Task: estimate the DFT (r2SCAN) result for monoclinic Mg5P8 (C2/m).
Answer: volume 18.3 Å³ per atom

Q: What does DFT (r2SCAN) give for tetragonal CaCu2P2 (I4/mmm)?
A: The density is 4.90 g/cm³, the energy above competing phases is 20 meV/atom, the cohesive energy is 3.99 eV/atom and the states at Fermi level is 0.24 per eV per atom.

Q: What does DFT (r2SCAN) give for orthorhombic Sc3CoO (Cmcm) (no spin)?
A: The volume is 15.3 Å³ per atom.

Q: What does DFT (r2SCAN) give for the (0001) surface plane of rhombohedral Rh2O3 (rhodium(III) oxide) (R-3c)?
A: The surface energy is 1.60 J/m².